| compound | space group | system | lab value | method | remark | result |
|---|---|---|---|---|---|---|
| monoclinic SnGe5SeTe5 | Cm | +3% uniaxial strain along [001] | - | PET-OMat-S (machine-learned potential) | doubtful: the cells may differ in a second way, such as a distortion that only some of them made, so their differences needn't come from the stated change | energy relative to the unstrained cell 2.110 meV/atom; uniaxial stress, positive in tension -0.898 GPa |
| PuB12 | Fm-3m | +2% uniaxial strain along [001] | - | MACE-MPA-0 (machine-learned potential) | - | energy relative to the unstrained cell 2.251 meV/atom; uniaxial stress, positive in tension 4.657 GPa |
| trigonal Lu3IrCo2 | P-3m1 | - | - | DFT-PBEsol | - | formation energy -0.44 eV/atom |
| tetragonal Al4GaN5 | I-4m2 | - | - | DFT-PBEsol | without LO-TO splitting | highest zone-center phonon 835 cm-1 |
| orthorhombic Ba2Sc2O5 | Pbam | - | - | DFT-PBEsol | - | onset of strong absorption (10 per μm) 4.398 eV; reflectance at 589 nm 14.94 %; refractive index at 589 nm 2.260; extinction coefficient at 589 nm 0.000; refractive index at 193 nm 2.275; extinction coefficient at 193 nm 1.228 |
| trigonal NbNi2Pt3Al2 | P3m1 | - | - | vdW-DF-cx | - | computed band gap 0.00 eV |
| Sc2Ag | I4/mmm | - | - | MACE-MPA-0 (machine-learned potential) | - | lowest optical phonon at the zone centre (negative if imaginary) 114.8 cm⁻¹ |
| Cs2NaIrO6 | Fm-3m | - | - | DFT-PBEsol | - | shear modulus (Hill average) 22.77 GPa; Young's modulus (Hill average) 58.14 GPa; elastic constant C11 67.08 GPa; elastic constant C12 31.56 GPa; elastic constant C44 26.89 GPa |
| cubic MgPd2Ag | F-43m | - | - | EAM (force field) | - | volume 17.0 Å³/atom |
| orthorhombic Ni5In3 | Cmmm | +1.6% biaxial strain in the (010) plane | - | DFT-PBEsol | - | volume 13.9 Å³/atom |
| tetragonal LiLuO2 | I4_1/amd | - | - | hybrid DFT (HSE06) | - | volume 12.1 Å³/atom |
| hexagonal AuSi | P6_3/mmc | - | - | HISS+SOC | - | density of states within about 0.2 eV of the Fermi level 0.286 states/eV per atom; mean Fermi velocity 10.37 10⁵ m/s |
| rhombohedral Li2InAsI6 | R-3 | - | - | hybrid DFT (HSE06) | - | volume 37.6 Å³/atom |
| rhombohedral CoNi4 | R-3m | -1.2% uniaxial strain along [0001] | - | SevenNet-l3i5 (machine-learned potential) | - | energy relative to the unstrained cell 1.707 meV/atom; uniaxial stress, positive in tension -4.240 GPa |
| FeIrPdGa | F-43m | - | - | r²SCAN+rVV10 | - | volume 13.8 Å³/atom |
| hexagonal La2O2S | P-3m1 | +4.5% biaxial strain in the (0001) plane, other dimensions held | - | MACE-MPA-0 (machine-learned potential) | - | lowest optical phonon at the zone centre (negative if imaginary) 75.91 cm⁻¹ |
| monoclinic Hf2ZrTiO8 | C2/m | - | - | DFT (r2SCAN) | doubtful | electron effective mass 1.19 m_e |
| V2CO | P63/mmc | - | - | hybrid DFT (HSE06) | - | computed band gap 0.00 eV |
| hexagonal V3N | P-6m2 | on the lattice of Mn3N | unstrained V3N (phase not stated): band gap 0 eV (metallic, no gap) | hybrid DFT (HSE06) | - | computed band gap 0.00 eV |
| triclinic C18H4Br4N4S4 | P-1 | at 2 GPa | - | HSE06+D3 | doubtful | electron effective mass 1.03 m_e |
| tetragonal BaLuCuFeO5 | P4mm | +1.5% uniaxial strain along [110] | - | DFT (r2SCAN) | not the ground state | density of states within about 0.2 eV of the Fermi level 0.113 states/eV per atom; spin polarisation near the Fermi level 32.13 %; largest spin moment on one atom 3.985 μB; energy relative to the unstrained cell 2.363 meV/atom; uniaxial stress, positive in tension 4.266 GPa |
| monoclinic Li4LuSc3Te8 | C2/m | - | - | MS1 | doubtful: it includes the strain energy of another functional's geometry | formation energy -1.25 eV/atom |
| tetragonal YAg2Si2 | I4/mmm | - | - | hybrid DFT (HSE06) | - | formation energy -0.43 eV/atom |
| tetragonal Pd6NiBi | P4/mmm | - | - | DFT-PBEsol | - | density of states within about 0.2 eV of the Fermi level 1.432 states/eV per atom; spin polarisation near the Fermi level -41.71 %; shear modulus (Hill average) 41.28 GPa; Young's modulus (Hill average) 114.7 GPa; elastic constant C11 210.8 GPa; elastic constant C12 154.4 GPa |